Relaxed structures from a DFT study of the etch step (*Si)3CH + OH(g) → (*Si)3C• + H2O(g) (OH• taking H) on 4H-SiC(000-1), with one H on each top C atom

They can include metastable forms and reference structures, such as a clean host or a free molecule. Learned potentials proposed many of the starting structures, and made any amorphous part.

A slab (C48H25OSi48, net moment 1 μB), relaxed in r2SCAN+rVV10 with the first 36 atoms held:
122
Lattice="10.6518 0 0 -5.3259 9.2248 0 0 0 27.5" pbc="T T F"
H 0 0 6
H 5.326 0 6
H 2.663 1.537 6
H 7.989 1.537 6
H 0 3.075 6
H 5.326 3.075 6
H -2.663 4.612 6
H 2.663 4.612 6
H 0 6.15 6
H 5.326 6.15 6
H -2.663 7.687 6
H 2.663 7.687 6
Si 0 0 7.491
Si 5.326 0 7.491
Si 2.663 1.537 7.491
Si 7.989 1.537 7.491
Si 0 3.075 7.491
Si 5.326 3.075 7.491
Si -2.663 4.612 7.491
Si 2.663 4.612 7.491
Si 0 6.15 7.491
Si 5.326 6.15 7.491
Si -2.663 7.687 7.491
Si 2.663 7.687 7.491
C 3.551 0 8.114
C 8.877 0 8.114
C 0.888 1.537 8.114
C 6.214 1.537 8.114
C -1.775 3.075 8.114
C 3.551 3.075 8.114
C 0.888 4.612 8.114
C 6.213 4.612 8.114
C -1.775 6.15 8.114
C 3.551 6.15 8.114
C -4.438 7.687 8.114
C 0.888 7.687 8.114
Si 3.551 0 10.006
Si 8.877 -0.001 10.006
Si 0.888 1.537 10.006
Si 6.215 1.537 10.006
Si -1.774 3.075 10.006
Si 3.551 3.075 10.006
Si 0.888 4.612 10.006
Si 6.214 4.612 10.005
Si -1.775 6.15 10.006
Si 3.551 6.149 10.006
Si -4.438 7.687 10.005
Si 0.888 7.687 10.006
C 0 0 10.641
C 5.326 0.001 10.64
C 2.663 1.538 10.641
C 7.989 1.538 10.641
C 0 3.075 10.64
C 5.325 3.076 10.641
C -2.663 4.612 10.639
C 2.662 4.613 10.641
C 0 6.15 10.639
C 5.325 6.15 10.64
C -2.664 7.688 10.639
C 2.663 7.688 10.641
Si 2.665 1.537 12.527
Si 7.99 1.537 12.526
Si 0.001 3.075 12.525
Si 5.328 3.074 12.527
Si -2.662 4.612 12.525
Si 2.665 4.612 12.526
Si 0.001 6.149 12.525
Si 5.329 6.149 12.525
Si -2.661 7.686 12.525
Si 2.664 7.686 12.527
Si -5.325 9.223 12.527
Si 0.001 9.223 12.525
C -3.551 6.15 13.149
C -0.887 7.688 13.15
C 1.775 0.001 13.158
C 7.101 0 13.156
C -0.888 1.538 13.156
C 4.439 1.538 13.156
C 1.775 3.076 13.156
C 7.101 3.075 13.156
C -0.887 4.613 13.152
C 4.439 4.613 13.156
C 1.776 6.15 13.156
C 4.438 7.688 13.156
Si -3.547 6.154 15.049
Si -0.894 7.686 15.049
Si 1.774 0.001 15.054
Si 7.097 0.002 15.051
Si -0.891 1.543 15.05
Si 4.437 1.539 15.051
Si 1.771 3.079 15.05
Si 7.101 3.083 15.052
Si -0.894 4.621 15.05
Si 4.438 4.618 15.051
Si 1.767 6.153 15.053
Si 4.437 7.689 15.051
C -0.002 0.003 15.644
C 5.323 0 15.642
C 2.661 1.541 15.644
C 7.987 1.539 15.643
C -0.002 3.079 15.642
C 5.325 3.077 15.643
C -2.664 4.615 15.638
C 2.662 4.615 15.643
C -0.002 6.152 15.639
C 5.328 6.153 15.642
C -2.665 7.691 15.634
C 2.662 7.689 15.643
H -0.001 0.001 16.745
H 2.663 1.539 16.745
H 7.989 1.541 16.744
H -0.006 3.085 16.743
H 5.328 3.08 16.744
H 2.66 4.614 16.744
H -2.652 4.661 16.738
H -0.051 6.162 16.739
H 5.347 6.153 16.743
H -2.641 7.648 16.739
H 2.659 7.689 16.744
H -0.011 9.212 16.743
O -2.046 6.428 18.305
H -2.23 6.831 19.164
